B3LYP-D4/C-PCM with no outer waters gives aqueous [OsO4(OH)]⁻ (trigonal bipyramidal, singlet) an O–H bond length for the most positively charged H of 0.969 Å, a zero-point vibrational energy of 66.3 kJ mol⁻¹ and a coordination number of osmium of 5. B3LYP-D4/C-PCM with no outer waters predicts that [Ti(NH3)(H2O)5]³⁺(aq) (octahedral, doublet) has an O–H bond length for the most positively charged H of 0.972 Å, a zero-point vibrational energy of 421.1 kJ mol⁻¹ and a coordination number of titanium of 6. B3LYP-D4/C-PCM with no outer waters gives the [TaOF3(OH)2]²⁻ dianion in the aqueous phase (octahedral, singlet) an O–H bond length for the most positively charged H of 0.968 Å, a zero-point vibrational energy of 87.7 kJ mol⁻¹ and a coordination number of tantalum of 6. B3LYP-D4/C-PCM with no outer waters gives aqueous [Ta(C2H6O7P2)(OH)3(H2O)] (octahedral, singlet, ligand bound by 2 phosphoryl O, protonated at alcohol O and phosphoryl O ×2; ligand, in any protonation state: 1-hydroxyethane-1,1-diphosphonate) an O–H bond length for the most positively charged H of 0.974 Å, a zero-point vibrational energy of 449.2 kJ mol⁻¹ and a coordination number of tantalum of 6. B3LYP-D4/C-PCM with no outer waters gives [Cu(C2H4NO2)(H2O)3]⁺ in aqueous solution (square pyramidal, doublet, ligand bound by 1 O on N and 1 carbonyl O, protonated at amide N; ligand, in any protonation state: acetohydroxamate) an O–H bond length for the most positively charged H of 0.972 Å, a zero-point vibrational energy of 370.2 kJ mol⁻¹ and a coordination number of copper of 5. B3LYP-D4/C-PCM with no outer waters gives [Ti(H2NSO3)(OH)3(H2O)2](aq) (distorted octahedral, singlet, ligand bound by 1 amide N; ligand, in any protonation state: sulfamate) an O–H bond length for the most positively charged H of 0.971 Å, a zero-point vibrational energy of 344.9 kJ mol⁻¹ and a coordination number of titanium of 6. B3LYP-D4/C-PCM with no outer waters predicts that aqueous [Mn(HO2)2(H2O2)(OH)(H2O)2] (octahedral, quintet, ligand bound by 2 O and 1 OH, protonated at O ×3 and coordinated O; ligand, in any protonation state: peroxide) has an O–H bond length for the most positively charged H of 0.973 Å, a zero-point vibrational energy of 327.0 kJ mol⁻¹ and a coordination number of manganese of 6. B3LYP-D4/C-PCM with no outer waters predicts that aqueous [Fe(OH)4]²⁻ (tetrahedral, quintet) has an O–H bond length for the most positively charged H of 0.967 Å, a zero-point vibrational energy of 120.0 kJ mol⁻¹, a harmonic frequency of the symmetric iron–ligand stretching mode of 421 cm^-1 and a coordination number of iron of 4. B3LYP-D4/C-PCM with no outer waters predicts that [Sr(OH)(H2O)7]⁺ in aqueous solution (distorted square antiprismatic, singlet) has an O–H bond length for the most positively charged H of 0.970 Å, a zero-point vibrational energy of 459.5 kJ mol⁻¹ and a coordination number of strontium of 8. B3LYP-D4/C-PCM with no outer waters gives aqueous [Y(H2O)8]³⁺ (square antiprismatic, singlet) an O–H bond length for the most positively charged H of 0.971 Å, a zero-point vibrational energy of 503.0 kJ mol⁻¹ and a coordination number of yttrium of 8. B3LYP-D4/C-PCM with no outer waters predicts that [In(C4H13N3)(H2O)3]³⁺(aq) (distorted octahedral, singlet, ligand bound by 3 amine N; ligand, in any protonation state: diethylenetriamine) has an O–H bond length for the most positively charged H of 0.974 Å, a zero-point vibrational energy of 697.1 kJ mol⁻¹ and a coordination number of indium of 6. B3LYP-D4/C-PCM with no outer waters gives [In(H3SiO4)(OH)(H2O)4]⁺ in aqueous solution (octahedral, singlet, ligand bound by 1 O, protonated at O ×3; ligand, in any protonation state: silicate) an O–H bond length for the most positively charged H of 0.972 Å, a zero-point vibrational energy of 417.4 kJ mol⁻¹ and a coordination number of indium of 6.